Simulation summary

r²SCAN+SOC run on Ga4AlAs2P2Sb [Cm] (remark: doubtful: it includes the strain energy of another functional's geometry) finished: ΔE_mix vs. Cm Ga4AlAs4Sb and Cm Ga4AlP4Sb = 1.661 meV/atom